a-InGaZnO₄, O atom (neighbours Ga at 1.93 Å (which has 5 O), Zn at 1.95 Å (4 O), In at 2.13 Å (6 O), Zn at 2.27 Å (5 O); 2.52 Å from the defect) at interstitial H (charge 0; as H on metal; nearest metals Zn at 1.8 Å, Ga at 2.5 Å, Ga at 2.6 Å, Ga at 2.8 Å and Zn at 2.9 Å) / DFT-r2SCAN (remark: a learned potential made the glass; the structure isn't a minimum in HSE06; this form is never the stable one in HSE06) / s-channel spin population in the atom's projector augmented-wave sphere: 0.004 electrons / p-electron spin moment of the atom within its PAW sphere: 0.071 electrons
the reaction RuO4* → RuO3* + O* on Ru(0001) precovered with 11.8 Si per nm², 1.02 nm² cell / r2SCAN+rVV10//rev-vdW-DF2 (remark: the same calculation in rev-vdW-DF2 missed its lab check on clean surfaces' barriers; the layer has a lower arrangement that the search missed; the barrier may be too high, as the path starts above the reactants' lowest state; the saddle has no imaginary mode on a rigid slab; the surface itself rearranges; the layer rearranges into a lower form than its reference; the clean surface's value is doubtful) / ETS(covered) − ETS(clean), both relative to the gas phase: -4.42 eV
inward diffusion of Cl at the Al-terminated RuAl(100) surface, 1.4 Cl atoms/nm², from its most stable site up to 2.15 Å deep to that 2.15 to 4.3 Å deep / BEEF-vdW + harmonic transition-state theory on rescaled rev-vdW-DF2 geometries and vibrations (remark: not checked against measurements; a host atom moved far off its site; the saddle leads to a state with a displaced host atom) / log10 k (k in s⁻¹) at 200 °C: -1.8 / log10 k (k in s⁻¹) at 300 °C: 0.7 / log10 k (k in s⁻¹) at 400 °C: 2.4
gaseous RuO(OH)2, name: dihydroxooxoruthenium / B2GP-PLYP-D3(BJ)//ωB97X-D3(BJ) (remark: not checked against measurements) / vertical detachment energy (VDE) of the anion: 2.11 eV
Cu substituting for Si at the Σ5 (001) twist grain boundary in diamond-cubic Si, substituting on the most compressed Si site, charge 0, one solute atom per 1.48 nm² / DFT-r2SCAN (remark: not checked against measurements) / E_seg relative to a substitutional site in bulk Si (negative if bound): -1.10 eV
hydroxylated (0001) surface of wurtzite ZnO with 5.6 bridging OH groups per nm², aniline adsorbed, 1.08 nm² periodic slab model / HSE06-D3(BJ)//r2SCAN+rVV10 (remark: not checked against measurements; includes a rearrangement of the surface; the polar slab has an unscreened field) / adsorption energy for molecular (undissociated) adsorption, negative if favourable: -1.70 eV
reaction Cu(CH3)* → Cu* + CH3* on Al-terminated θ-CuAl2(001) / RPBE//rev-vdW-DF2 (remark: the saddle has no imaginary mode on a rigid slab) / activation energy (Ea) relative to the adsorbed reactant state: 0.48 eV
Ti(NMe2)4 adsorbed on β-Si3N4(0001) with 6.0 NH2 and 6.0 NH per nm², adsorbed without dissociation, 0.67/nm² / r2SCAN+rVV10 / Q_Bader(adsorbate), net: 0.01 e / adsorption-induced vacuum level shift: -0.08 eV
the 180° domain wall on (010) in polar orthorhombic (Pca21) ZrO2, with the tetragonal pattern kept and the polar layers in register, strained across the polar axis by +1.5% along a and 0% along b / HSE06 on r2SCAN+rVV10 geometries (remark: not checked against measurements) / theoretical VBM–CBM gap (of a single domain, on the supercell's k-mesh): 5.50 eV / theoretical VBM–CBM gap (with the walls, on the supercell's k-mesh): 5.45 eV / E_VBM − E_VBM(single domain): 0.09 eV / conduction band edge relative to a single domain's: 0.04 eV
(101) surface of α-cristobalite SiO₂ with 4.9 Q³ silanols per nm², reaction O-SiH(NMe2)2* + NH2 → O-Si(NMe2)2* + NH3 (hydrogen abstraction by a radical; following O-H* + SiH(NMe2)3 → O-SiH(NMe2)2* + HNMe2; the grafted Si is bonded to one O of the surface), computational cell spanning 1.63 nm^2 / rev-vdW-DF2//r2SCAN+rVV10 (remark: not checked against measurements) / ΔE_rxn (separated reactants → separated products): -0.85 eV / energy of the adsorbed products relative to the separated reactants, prior to desorption: -1.40 eV / energy change on desorption of the product molecule (adsorbed → gas): 0.55 eV
wurtzite Zn0.67Mg0.33O with Sn on 2.08% of the cation sites and compensating vacancies on 2.08% of the cation sites, stress-free, one quasi-random Zn30Mg16SnO48 cell, single domain / DFT-r2SCAN (remark: the same calculation in r2SCAN+rVV10 missed its lab check; uncertain, as one strain is very soft; linear only in small strains; functionals disagree widely) / piezoelectric coefficient d33: 29.4 pm/V
EI fragmentation FeI₂(CO)₃ + e⁻ → [CO]⁺ + FeI₂(CO)₂ + 2e⁻ (gas phase) / B2GP-PLYP-D3(BJ)//ωB97X-D3(BJ) (remark: not checked against measurements; a ground state's spin is unsure) / 0 K thermochemical threshold energy: 14.45 eV
borophosphosilicate glass (Si₂₈B₆P₄O₇₅, B:P:Si = 3:2:14), reaction P=O + HF → P(F)-OH of one molecule with one P=O bond, at one 1.46 Å bond picked for a low transition state and for a low product, with the attacked P bonded to 4 O, and the double bond's O to 1 P / r2SCAN on r2SCAN+rVV10 geometries (remark: not checked against measurements; the glass is a bond-switching model) / encounter complex energy relative to the infinitely separated molecule and glass: -0.39 eV
amorphous In-Ga-Zn oxide (In:Ga:Zn = 1:3:6), O atom (neighbours Ga at 1.86 Å (which has 3 O), Zn at 2.01 Å (5 O), Zn at 2.05 Å (4 O), Zn at 2.20 Å (4 O); 1.71 Å from the defect) at an O vacancy holding one H (charge 0; as H on metal; the missing O was bonded to 1 Ga and 3 Zn; nearest metals Zn at 1.5 Å, Ga at 2.1 Å, Zn at 2.6 Å, Zn at 3.1 Å and Ga at 3.2 Å) / LAK on r2SCAN geometries (remark: a learned potential made the glass; this form is never the stable one in HSE06) / s-channel spin population in the atom's projector augmented-wave sphere: 0.004 electrons / p-electron spin moment of the atom within its PAW sphere: 0.084 electrons
gaseous OsH, name: osmium monohydride / ωB97X-D3(BJ) / net Hirshfeld charge on the Os atom: 0.06 e / net Hirshfeld charge on the H atom: -0.06 e / integrated spin density on the Os atom (Hirshfeld partitioning): 3.00 / integrated spin density on the H atom (Hirshfeld partitioning): 0.01
pair of neutral Cs and Hf atoms in vacuum, unrestricted formalism, lowest electronic state obtained / scalar-relativistic ωB97M-V (remark: unlike r2SCAN's) / net number of unpaired spins at a separation of 0.5 Å: 3 / net number of unpaired spins at a separation of 1.3 Å: 5 / net number of unpaired spins at a separation of 1.4 Å: 3
gaseous Sn(acac), name: (acetylacetonato)tin / r2SCAN-D4//ωB97X-D3(BJ) (remark: not checked against measurements) / ionization energy without geometry relaxation: 5.85 eV / adiabatic ionisation potential (AIP): 5.67 eV / VEA: 0.19 eV
amorphous Ga-Zn oxide (Ga:Zn = 5:1), H atom (of a hydroxyl; nearest O at 0.996 and 1.74 Å; its O has Ga at 1.90 Å (which has 4 O), Ga at 1.93 Å (5 O)) at an O vacancy holding two H (charge +2; as one H on metal and a hydroxyl; the missing O was bonded to 2 Ga and 2 Zn; nearest metals Ga at 1.8 Å, Zn at 2.2 Å, Ga at 2.3 Å, Zn at 2.5 Å and Ga at 3.2 Å) / LAK on r2SCAN geometries (remark: such values missed their lab check, which had only other elements; a learned potential made the glass) / C_Q (e²qQ/h) of ²H: 0.201 MHz / EFG asymmetry parameter η: 0.07
tetragonal P4mm KNbO₃(001) ferroelectric capacitor with Au(001) electrodes under short-circuit boundary conditions, 17 cation planes thick, ending in NbO2, fcc Au strained to fit the film, abrupt single-domain model, planes counted from the interface that the polarization points away from / r2SCAN+rVV10 (remark: not checked against measurements) / DOS(EF) of cation plane 7: 0.18 per eV per cation / DOS(EF) of cation plane 8: 0.0035 per eV per cation / DOS(EF) of cation plane 9: 0.36 per eV per cation / DOS(EF) of cation plane 10: 0.0066 per eV per cation / DOS(EF) of cation plane 11: 0.65 per eV per cation / DOS(EF) of cation plane 12: 0.010 per eV per cation
wurtzite Al₀.₇₅Sc₀.₂₅N with 12.5% In on the cation sublattice, zero stress, single Al₃₀Sc₁₂In₆N₄₈ SQS, homogeneous polarization switching via the nonpolar h-BN-like phase / DFT (LDA) (remark: the same calculation in r2SCAN+rVV10 missed its lab check; real films switch at far lower fields) / intrinsic coercive field for forward switching, from the steepest slope of the energy path: 15.9 MV/cm / ideal coercive field from the steepest point of the switching energy profile, backward: 15.8 MV/cm
[GeCl₃(OH)₃]²⁻ + H⁺ + Cl⁻ ⇌ [GeCl₄(OH)₂]²⁻ + H₂O in water / r2SCAN-D4/SMD//B3LYP-D4 with 12 explicit outer waters (remark: not checked against measurements, and ωB97M-V/SMD's mean absolute error on binding constants is 1.8 log units; a species often fell apart among outer waters) / decimal logarithm of the equilibrium constant K at 25 °C: -3.4
gaseous CI4, name: tetraiodomethane / CCSD(T)//ωB97X-D3(BJ) (remark: not checked against measurements) / adiabatic ionisation energy to the rearranged cation: 8.96 eV / VEA: 1.55 eV / AEA: 2.22 eV / vertical detachment energy (VDE) of the anion: 2.16 eV
gas-phase dissociation In(OMe) → In + OCH3 / B2GP-PLYP-D3(BJ)//ωB97X-D3(BJ) (remark: not checked against measurements) / bond strength (BDE, 0 K): 3.48 eV
Al on Zr's site in a stack of orthorhombic Hf0.5Zr0.5O2 between W(001) electrodes with 6.0 more O per nm², host: orthorhombic Hf₀.₅Zr₀.₅O₂, site coordination: 7 O, separation from the outer electrode plane at interface 1: 3.1 Å, density: 7.5×10¹³ cm⁻² / DFT-PBEsol (remark: one site in one model; only its sign was checked against measurements) / electron barrier shift (positive for an increase in effective work function): -0.06 eV
gaseous VCl3(NiPr2) / PBE0-D3(BJ) / shortest V-Cl bond length (center to ligand): 2.160 angstrom / d_max(V-Cl), center to ligand: 2.176 angstrom / V-L bond length (L bound through N): 1.781 angstrom / IAO charge on the central V: 1.18 e / atoms-in-molecules (AIM) charge of the central V atom: 1.87 e
α-quartz GeO₂ (P3₁21), O vacancy (V_O), charge state +2 / DFT-r2SCAN (remark: such values missed their lab check) / O 1s XPS binding energy shift from the pristine host (initial-state approximation, one atom 2.2 Å away from the defect center): 1.53 eV / O 1s XPS binding energy shift from the pristine host (initial-state approximation, one atom 2.6 Å away from the defect center): 1.27 eV / Ge 2p XPS binding energy shift from the pristine host (initial-state approximation, one atom 2.7 Å away from the defect center): 1.88 eV / O 1s XPS binding energy shift from the pristine host (initial-state approximation, one atom 2.8 Å away from the defect center): 1.36 eV / Ge 2p XPS binding energy shift from the pristine host (initial-state approximation, one atom 2.8 Å away from the defect center): 1.67 eV / initial-state O 1s BE shift vs. pristine bulk (one atom at 3.1 Å from the defect center, lower-valued of 2 distinct environments there): 1.19 eV
Si–N bond cleavage in the silicon nitride cluster model Si(NH₂)₂(OH)-NHSiH₃ by HF with HCl in aqueous solution, 3 more waters included explicitly, 1 mol dm⁻³ etchant with its components already associated, proceeds associatively, not by the lowest path found / ωB97M-V/SMD//B3LYP-D4 (remark: this method missed its lab check; the vibrations don't confirm a saddle; ωB97M-V's Si-N barriers are far below those from measured etch rates) / Gibbs energy of activation at 25 °C taken as the largest increase from the reactants or any preceding minimum: 46.6 kJ mol⁻¹
F adatom on Mo(110) precovered with 16.9 Si atoms per nm², periodic surface cell of 1.12 square nanometres / rev-vdW-DF2 / adsorbate net charge from Bader charge analysis: -0.86 e / work function change upon adsorption, ΔΦ: 0.19 eV / highest unscaled harmonic adsorbate frequency ω_max: 632 cm^-1
TiN (Fm-3m), (100) cleavage, both surfaces Ti–N terminated, initial interplanar distance 2.12 Å at the cleavage plane / r2SCAN+rVV10 on r2SCAN geometries (remark: not checked against measurements) / relaxed cleavage energy (sum over both faces, 1×1 cell): 3.60 J/m² / unrelaxed work of separation (both surfaces combined): 4.22 J/m² / peak cohesive stress in unrelaxed cleavage, approximated by the stress at r2SCAN's peak-stress opening: 33.8 GPa
SiH₃ adlayer on the Si-terminated (10-11) surface of hexagonal MoSi₂, periodic surface cell of 1.07 square nanometres / RPBE//rev-vdW-DF2 (remark: not checked against measurements; the surface itself rearranges; at best metastable in rev-vdW-DF2) / integral formation energy per adsorbate at 7.5 nm⁻², SiH₄(g)/H₂(g) references: 0.28 eV / integral formation energy per adsorbate at 8.4 nm⁻², SiH₄(g)/H₂(g) references: 0.35 eV
β-ZrF4(100), top Zr atom (originally bonded to 6 F) carrying 3 CF3COO (the surface has 3 F fewer), 1.54 nm² cell / r2SCAN+rVV10 / net Bader charge on the Zr atom: 2.91 e / total ligand charge from Bader analysis: -2.05 e / outward relaxation of the Zr atom: -0.01 angstrom / shortest bond distance from the Zr atom to the surface: 2.08 angstrom / residual coordination number of the Zr atom to the surface: 5
Si dangling bond (backed by two O and one Ge) near the interface of SiO2 on Ge(001), depth in a-SiO₂ = 1.1 Å, relative to interface 2 / HISS (remark: one site in one model; one charge is only metastable; the same calculation in HSE06 missed its lab check) / E(+1/-1) − EV, with EV of Ge: 1.33 eV